Simulation summary

According to DFT-r2SCAN, ScZnAlO4 (R3m) (remark: doubtful) has a hole effective mass mh* harmonically averaged over directions of 1.816 m_e.
At the PBE0@PBE level, Ba2Zr6BCl17 (I4/m) (at 1 GPa) shows a computed bandgap energy of 2.38 eV.
According to DFT-PBEsol, monoclinic ZnCdPb4O6 (Cm) (cell parameters taken from ZnCdSn4O6) has a computed bandgap energy of 1.25 eV.
At the DFT-PBE level, rhombohedral InGaScAlSe6 (R3) shows a computed bandgap energy of 0.59 eV.
At the PET-MAD-S 1.6 (machine-learned potential) level, CuNb (Cmcm) shows a wavenumber of the lowest-lying optical phonon at the Brillouin zone centre (negative if imaginary) of 111.8 1/cm.
At the DFT (LDA) level, hexagonal ZrReS4 (P-6m2) shows a density of states within about 0.2 eV of the Fermi energy of 0.580 states/eV per atom and a highest spin moment of any atom of 0.000 μ_B.
At the LAK level, Pb3ZrSn2O9 (Cmmm) (on the lattice of Pb3ZrTi2O9) (remark: doubtful) shows a CBM effective mass of 0.31 m_e.
According to TPSS, trigonal Pb3SiC2 (P3m1) (remark: doubtful: it includes the strain energy of another functional's geometry) has an enthalpy of formation of 0.59 eV atom⁻¹.
At the rSCAN level, Al8Te3Se3S2 (Pm) shows a computed bandgap energy of 1.25 eV.
At the PBE+D3(BJ) level, trigonal VMoSSeTe2 (P3m1) (P = 1.5 GPa) shows an average volume per atom of 20.3 A^3/atom.
At the TPSS level, orthorhombic MnFeNi (Imm2) (+2.4% (001) biaxial strain) (remark: doubtful) shows a Fermi-surface average of vF of 2.214 10⁵ m/s.
According to SevenNet-0 (machine-learned potential), hexagonal Zr4ZnGeC2 (P-6m2) has an average volume per atom of 17.1 A^3/atom.